[PBEsol] PtTe (P63/mmc), Sb substituting for Pt, 1 in 16: DOS near E_F (about ±0.4 eV) = 0.502 states/eV per atom
[HSE06] Ca4Sr4Ba5 (P-1), Ba_i⁰, supercell size: 26 atoms (remark: doubtful: the cells may differ in a second way, such as a distortion that only some of them made, so their differences needn't come from the stated change): DOS near E_F (about ±0.4 eV) = 1.140 states/eV per atom
[r2SCAN+rVV10] Ni3La3Ge2 (Cmcm): DOS near E_F (about ±0.4 eV) = 0.749 states/eV per atom
[PBEsol] Ga7Al3 (P-1) (remark: doubtful: the cell's symmetry or starting geometry may have kept it from a lower structure): DOS near E_F (about ±0.4 eV) = 0.391 states/eV per atom
[HISS] Al6NbTi5 (Immm): DOS near E_F (about ±0.4 eV) = 0.461 states/eV per atom
[HISS] Ta4CoP (I422), C substituting for P, 1 in 4: DOS near E_F (about ±0.4 eV) = 0.401 states/eV per atom
[PBEsol] Pt2B (P63/mmc), In substituting for Pt, 1 in 16: DOS near E_F (about ±0.4 eV) = 0.417 states/eV per atom
[r2SCAN] Al4Pt2W (C2/m): DOS near E_F (about ±0.4 eV) = 0.577 states/eV per atom
[r2SCAN+rVV10] Zr6MnSi2 (P31m), neutral Si vacancy, 27-atom cell: DOS near E_F (about ±0.4 eV) = 1.013 states/eV per atom
[TM] fluorite-type Sn2Pt: DOS near E_F (about ±0.4 eV) = 0.375 states/eV per atom
[PBEsol] Ti3TaC2 (P63/mmc): DOS near E_F (about ±0.4 eV) = 0.591 states/eV per atom
[PBEsol] InLa2Si2 (P4/mbm): DOS near E_F (about ±0.4 eV) = 0.467 states/eV per atom
[r2SCAN] Sn4IrNi3La2 (C222), Ga_Sn (site 2 of 3), 1 in every 12 substituted: DOS near E_F (about ±0.4 eV) = 0.624 states/eV per atom
[optPBE-vdW] Mg9Si5 (P63/m), Ag substituting for Mg (4-fold site), 1 in 18: DOS near E_F (about ±0.4 eV) = 0.221 states/eV per atom
[r2SCAN+SOC] InRhLa (P31m): DOS near E_F (about ±0.4 eV) = 0.708 states/eV per atom
[TM] CaPt3P (I4mm): DOS near E_F (about ±0.4 eV) = 0.487 states/eV per atom